DFT results

Ge7C (Amm2) | rev-vdW-DF2 (remark: doubtful: it includes the strain energy of another functional's geometry) | enthalpy of formation 0.40 eV/atom